DFT results

rVV10 predicts that a sheet of WSTe in R3m (1 layer) (remark: doubtful) has an electron effective mass of 0.46 m_e. r²SCAN+D3(BJ)-ATM+SOC predicts that neutral Va_Sb (site 1 of 2) in Ga7P3As2Sb2 in P1 (28-atom supercell) has a theoretical energy separation between the highest filled and lowest empty states of 0.000 eV. r²SCAN+D3(BJ) gives In2GaSb3 in P2_1 a theoretical energy separation between the highest filled and lowest empty states of 0.036 eV. DFT (PBEsol) predicts that TaNbC in Pmc2_1 has a ΔEf of -0.6 eV/atom. SevenNet-0 (machine-learned potential) gives neutral Va_O in Cs3AuO in P6_3/mmc (30-site supercell, all Δμ = 0 relative to the elemental phases) an E_f of 2.3 eV. HSE06 hybrid DFT predicts that Ba2Ag4Zn3Ga in P-4m2 has a density of states within about 0.4 eV of the Fermi energy of 0.449 states/eV per atom. HSEsol predicts that Co3NiGe8 in C2 has a density of states within about 0.4 eV of the Fermi energy of 0.240 states/eV per atom. DFT (PBEsol) gives Fe_Ir (site 5 of 5) in Nb5Ir7 in Pmm2 (1 of 14 replaced) a substitution energy E_sub of 0.9 eV.